Calculated properties

The band of the bend of OH bonded to Hf (one mode per cell) at the reacting site after the step Hf-O-H* + Ti(OMe)4 → Hf-O-Ti(OMe)3* + MeOH (earlier: HfCl4 binds at O-H and loses Cl as HCl, then H2O replaces the grafted group's Cl with OH, releasing HCl (three times)) on α-cristobalite SiO2(101) with a single-silanol density of 4.9 nm⁻² (cell covering 1.6 square nanometres) was studied in GGA-PBEsol (remark: not checked against measurements; the product may have lower forms; less sure, as it couples to atoms that were held; rough, from few k-points), where its IIR per cell (in-plane, x + y) equals 9.4 km/mol.
Within rev-vdW-DF2, the band of the antisymmetric deformation of CH3 bonded to Si (6 modes per cell) at the reacting site after the step N-H* + SiMe3(NMe2) → N-SiMe3* + HNMe2 on amorphous Si3N4 surface terminated with 4.3 NH2 and 4.3 NH groups per nm² (cell covering 1.2 square nanometres) (remark: not checked against measurements; one small patch, and a learned potential made the glass; the product may have lower forms) is found to have a surface-normal component of the infrared intensity per cell of 4.8 km/mol.
Within GGA-PBEsol, the band of the bend of CH bonded to two C and two Ru (mixed with the skeletal bend at CH bonded to two C and two Ru; bend of CH bonded to two C and Ru; the lower in wavenumber of 2 such; one mode per cell) at the reacting site after the step RuCp2 → Ru(C5H5)* + C5H5* on bare Ru(0001) surface (cell covering 1.0 square nanometres) (remark: not checked against measurements; the product may have lower forms) is found to have a surface-normal component of the infrared intensity per cell of 1.6 km/mol.
The band of the bend of OH bonded to two Hf (the 2nd highest in wavenumber of 3 such; one mode per cell) at the reacting site before the step O-H* + O-HfCl3* → (O)2HfCl2* + HCl (earlier: HfCl4 binds at O-H and loses Cl as HCl; one surface proton had also moved) on hydroxylated monoclinic HfO2(001), with 7.6 bridging OH per nm² (1.1 nm² cell) was studied in rev-vdW-DF2 (remark: not checked against measurements), where its surface-normal component of the infrared intensity per cell equals 0.7 km/mol.
Within r²SCAN+rVV10, the band of the symmetric C-H stretch of CH3 bonded to Si (3 modes per cell) at the reacting site after the step SiHMe3 → SiMe3* + H* on bare Ir(111) surface (cell covering 1.0 square nanometres) (remark: not checked against measurements; the product may have lower forms) is found to have a surface-normal component of the infrared intensity per cell of 0.7 km/mol.
The band of the Hf-O stretch of O bonded to Ge and Hf (mixed with the motion of the slab's own bonds; Ge-O stretch of O bonded to Ge and Hf; 2 modes per cell) at the reacting site after the step O-H* + Hf(NEtMe)4 → O-Hf(NEtMe)3* + HNEtMe on (OH + H)/Ge(100)-(2×1) with one pair on every dimer and all pairs oriented alike along the row (cell covering 1.3 square nanometres) was studied in rev-vdW-DF2 (remark: not checked against measurements; the product may have lower forms), where its surface-normal component of the infrared intensity per cell equals 1.8 km/mol.
The band of the antisymmetric deformation of CH3 bonded to N (4 modes per cell) at the reacting site after the step SiMe3(NMe2) → SiMe3* + NMe2* on p(2×2) buckled-dimer reconstruction of clean Si(100) (cell covering 1.2 square nanometres) was studied in rev-vdW-DF2 (remark: not checked against measurements; the product may have lower forms), where its surface-normal component of the infrared intensity per cell equals 3.8 km/mol.
Within GGA-PBEsol, the band of the Si-O stretch of OH bonded to Si (mixed with the bend of OH bonded to Si; motion of the slab's own bonds; the higher in wavenumber of 2 such; 3 modes per cell) at the reacting site before the step O-H* + HfCl4 → O-HfCl3* + HCl on Si0.5Ge0.5(100) bearing OH at the Si end and H at the Ge end of each dimer, zigzagging along the dimer row (cell covering 1.2 square nanometres) (remark: not checked against measurements; one random arrangement of the alloy) is found to have a surface-normal component of the infrared intensity per cell of 4.4 km/mol.
The band of the antisymmetric C-H stretch of CH3 bonded to C (mixed with the C-H stretch of CH bonded to two C and two Mo; one mode per cell) at the reacting site after the step Pt(MeCp)Me3 → Pt(MeCp)Me2* + Me* on bare Mo(110) surface (cell covering 1.1 square nanometres) was studied in rev-vdW-DF2 (remark: not checked against measurements; other bonds also changed, which the equation doesn't show; the product may have lower forms), where its surface-normal component of the infrared intensity per cell equals 0.2 km/mol.
The band of the rock of CH3 bonded to N (the highest in wavenumber of 3 such; one mode per cell) at the reacting site after the step SiMe3(NMe2) → SiMe3* + NMe2* on bare GaN(10-10) (cell covering 1.0 square nanometres) was studied in GGA-PBEsol (remark: not checked against measurements; the product may have lower forms; rough, from few k-points), where its IIR per cell (in-plane, x + y) equals 32 km/mol.
The band of the antisymmetric deformation of SiH3 bonded to O (the lower in wavenumber of 2 such; one mode per cell) at the reacting site after the step O-H* + SiH3(NiPr2) → O-SiH3* + HNiPr2 on amorphous InGaZnO4 with 6.9 OH per nm² (1.2 nm² cell) was studied in GGA-PBEsol (remark: not checked against measurements; one small patch, and a learned potential made the glass; the product may have lower forms; rough, from few k-points), where its IIR per cell (in-plane, x + y) equals 200 km/mol.